Computed values

monoclinic SnSi₃CGe₃ in No. 8 | SevenNet-0 (machine-learned potential) | θD from elastic constants: 294.1 K
trigonal MgHgZnTe₃ in No. 156 | DFT (PBEsol) | θD from elastic constants: 168.3 K
Si6GeC2Sn3 in Cm | SevenNet-0 (machine-learned potential) (remark: doubtful: it relaxed to a cell whose proportions differ from the given one's by over 8%) | θD from elastic constants: 292.9 K
W2MoS3O6 in Cmmm | PET-OMAD-S (machine-learned potential) | θD from elastic constants: 485.2 K
rhombohedral RbKSn₂O₃ in No. 166 | DFT-LDA | θD from elastic constants: 263.4 K
rhombohedral Cd₅SeTe₄ in No. 160 | DFT (PBEsol) | θD from elastic constants: 165.7 K
trigonal Mg₅CdTe₅Se in No. 157 | PET-OMat-S (machine-learned potential) | θD from elastic constants: 187.8 K
SnPbGeSiO8 in Pmmm | MACE-MPA-0 (machine-learned potential) | θD from elastic constants: 519.5 K
Ba2SeS in P4/mmm | DFT (PBE) | θD from elastic constants: 225.6 K
rhombohedral Co₃NiPd₄ in No. 166 | EAM (force field) | θD from elastic constants: 340.1 K
Al2CoRu in P4/mmm | r2SCAN meta-GGA | θD from elastic constants: 616.1 K
cubic BeFeCo₂ in No. 225 | MACE-MPA-0 (machine-learned potential) | θD from elastic constants: 545.3 K
In2GaAlP4 in Pmm2 | DFT (PBE) | θD from elastic constants: 360.5 K
monoclinic CsGaTeS in No. 9 | PET-OMat-S+D3(BJ) (machine-learned potential) | θD from elastic constants: 119.4 K
SrCa3 in Pm-3m | MACE-MPA-0 (machine-learned potential) | θD from elastic constants: 176.0 K
orthorhombic LaWB₄ in No. 65 | PET-MAD-S 1.6 (machine-learned potential) | θD from elastic constants: 614.6 K
rhombohedral ScLaBiFeO₆ in No. 146 | DFT (PBEsol) (remark: not the ground state) | θD from elastic constants: 405.5 K
monoclinic CdGeSn₄S₃Se₃ in No. 10 | PET-OMat-S (machine-learned potential) | θD from elastic constants: 232.8 K
Ta4As3P in C2 | PET-MAD-S 1.6 (machine-learned potential) | θD from elastic constants: 366.7 K
rhombohedral Ca₃La₃Cd₂ in No. 166 | DFT (PBEsol) | θD from elastic constants: 152.7 K
tetragonal Ag₂InGaTe₄ in No. 82 | DFT (PBEsol) | θD from elastic constants: 173.8 K
rhombohedral Bi₃SbSn₄O₁₄ in No. 166 | SevenNet-0 (machine-learned potential) | θD from elastic constants: 400.7 K
W2TiVO8 in Cmmm | DFT (PBE) (remark: doubtful) | θD from elastic constants: 591.1 K
Cs3Rb5O4 in Cm | SevenNet-l3i5+D3(BJ) (machine-learned potential) | θD from elastic constants: 105.0 K